Calculated properties

Calculations on LiNd2HO3 in Immm with HSE06 (remark: 4f levels left out) yield a calculated E_g (direct) of 4.19 eV.
Calculations on Ta3SBr7 in Cm with DD-r2SCANH with spin-orbit coupling yield a DD-r2SCANH minimum direct gap minus fundamental gap of 0.02 eV.
Calculations on Rb2SeO3 in P-3m1 with r2SCAN+rVV10 yield a magnetic moment per atom of 0.00 μB/atom.
Calculations on AgPaSe3 in Cmcm with r2SCAN+D4 yield a magnetic moment per atom of 0.00 μB/atom.